Calculated properties

amorphous Ga-Zn-O with Ga:Zn = 2:1, O atom (bonded to 3 Ga at 1.85 to 1.95 Å), melt-quench model no. 5, without defects
functional: r²SCAN with semicore states
remark: such values missed their lab check; a learned potential made the glass
quadrupole coupling C_Q of ¹⁷O: 5.92 MHz

amorphous In-Zn-O with In:Zn = 5:1, In atom (bonded to 6 O; 2.99 Å from the defect) at interstitial H (charge -1; as a hydroxyl; nearest metals Zn at 2.5 Å, In at 2.6 Å, In at 2.9 Å, In at 2.9 Å and In at 3.0 Å)
functional: HSE06 on r²SCAN geometries
remark: such values missed their lab check, which had only other elements; a learned potential made the glass; it may ionize in a larger cell; metals trap two of the electrons, and in HSE06 such forms are almost never as stable as charge +1
quadrupole coupling C_Q of ¹¹⁵In: -247 MHz

amorphous In-Ga-O with In:Ga = 1:1, Ga atom (bonded to 4 O; 3.89 Å from the defect) at an O vacancy holding two H (charge +2; as one H on metal and a hydroxyl; the missing O was bonded to 3 In and 1 Ga; nearest metals In at 2.0 Å, In at 2.2 Å, Ga at 2.4 Å, In at 2.8 Å and In at 3.8 Å)
functional: HSE06 on r²SCAN geometries
remark: such values missed their lab check; a learned potential made the glass
quadrupole coupling C_Q of ⁷¹Ga: -28.8 MHz

reaction of the F⁻ anion with Hf(OH)$_3$–OHf(OH)$_3$ (model compound for HfO$_2$) that cleaves the Hf–O linkage in water, extra explicit H2O: 6, etchant: 1 mol/L, path: alternative to lowest found, mechanism: metal binds incoming group first
functional: ωB97M-V/C-PCM//B3LYP-D4
remark: this method missed its lab check; the metal has fewer neighbors than in many solids, so may react far more easily than its film; the metal may hold too few waters; ωB97M-V's barriers on metals are below measured ones; forms with a further bridge, which can be much lower, were left out
Gibbs energy barrier at 25 °C (largest rise from the reactants or any minimum reached first): 67.3 kJ/mol

rhombohedral LaAlO3 [R-3c], Nb on Al's site
functional: HSE06 hybrid DFT
distance from the Nb atom to its nearest neighbour, O (charge +2): 1.95 Å
displacement of the Nb atom from the lattice site (charge +2): 0.00 Å
distance from the Nb atom to its nearest neighbour, O (charge +1): 1.99 Å
displacement of the Nb atom from the lattice site (charge +1): 0.00 Å
distance from the Nb atom to its nearest neighbour, O (charge 0): 2.03 Å
displacement of the Nb atom from the lattice site (charge 0): 0.00 Å

Al(CH$_3$)$_3$Cl/NiAl(100) (Al-terminated)
functional: optB88-vdW//rev-vdW-DF2
remark: the same calculation in rev-vdW-DF2 missed its lab check; a bond is so stretched that an adsorbate may be little more than its pieces; some starts fell apart, so it may be short-lived
formation energy (against Al(s), CH4(g), HCl(g) and H2(g)): -1.56 eV

amorphous InGaZnO4 of low density (5.24 g/cm³), Ga atom (bonded to 5 O; 3.85 Å from the defect) at an O vacancy with one H 2.6 Å away (charge -1; as H on metal; the missing O was bonded to 2 In and 2 Zn; the metals nearest to the vacant site are In at 1.6 Å, In at 2.0 Å, Zn at 2.2 Å, Zn at 2.3 Å and Ga at 3.4 Å)
functional: HSE06 on r²SCAN geometries
remark: such values missed their lab check; a learned potential made the glass; metals trap two of the electrons, and in HSE06 such forms are almost never as stable as charge +1
quadrupole coupling C_Q of ⁷¹Ga: -17.5 MHz

Si–Ge bond oxidation reaction between SiH(OH)$_2$-GeH$_3$ (cluster representation of SiGe) and the aqueous H$_2$O$_2$/HCl system, 1 mol dm⁻³ preassociated etchant, 3 further water molecules treated explicitly, oxidation in more than one elementary step
functional: ωB97M-V/SMD//B3LYP-D4
remark: this method missed its lab check
Gibbs energy of the reactant complex relative to the separated reactants (25 °C): 18.2 kJ/mol
Gibbs energy of the first transition state relative to the separated reactants (Si-O forms and H transfer, 25 °C): 49.1 kJ/mol
Gibbs energy of the first intermediate relative to the separated reactants (adduct, 25 °C): 47.7 kJ/mol
Gibbs energy of the second transition state relative to the separated reactants (H transfer, 25 °C): 49.8 kJ/mol
Gibbs energy of the second intermediate relative to the separated reactants (adduct, 25 °C): 47.1 kJ/mol
Gibbs energy of the third transition state relative to the separated reactants (Ge-O forms, Si-Ge breaks, O-O breaks and H transfer, 25 °C): 86.6 kJ/mol

beta-silicon nitride, Si-site Al, charge q = 0, spin moment 1 μ$_B$, n$_{def}$ = 1×10²⁰ cm⁻³, orientationally averaged
functional: r²SCAN + T-matrix and Boltzmann transport
remark: this method missed its lab check; leaves out scattering by the defect's spin or reorientation; this method makes the pure crystal's conductivity far too high; sensitive to a small gap between the defect's levels
lattice thermal conductivity at 300 K (with only the defect's mass change): 205 W/(m K)
lattice thermal conductivity at 300 K (with only the defect's force-constant change): 123 W/(m K)

hexagonal Ta$_5$N$_6$ [No. 193], Sc in an interstitial position
functional: optB86b-vdW on r²SCAN geometries
remark: not checked against measurements
solution energy (against bulk Sc): -1.64 eV

cubic OsAl [No. 221], isolated [110] nanowire with a diameter of 0.99 nm, made, longitudinal transport at 300 K, one 24-atom Al$_{12}$Os$_{12}$ unit per period
functional: PBEsol on rescaled r²SCAN geometries
remark: not checked against measurements; partly reconstructed from the ideal cut; very sensitive to the Fermi level
ballistic conductance (Fermi level shifted by -0.2 eV): 2.92 G₀
ballistic conductance (Fermi level shifted by -0.1 eV): 1.49 G₀
ballistic conductance (Fermi level shifted by +0.1 eV): 2.63 G₀
ballistic conductance (Fermi level shifted by +0.2 eV): 5.35 G₀

N_O near the Al$_2$O$_3$/GaN(0001) interface, z = 1.1 Å into the a-Al$_2$O$_3$ from interface 1, GaN Ga face (0001) against amorphous Al$_2$O$_3$, coordinated by 2 Al and 1 Ga
functional: r2SCAN meta-GGA
remark: one site in one model; the same calculation in HSE06 missed its lab check
transition level above valence band of GaN (0/-1): 1.08 eV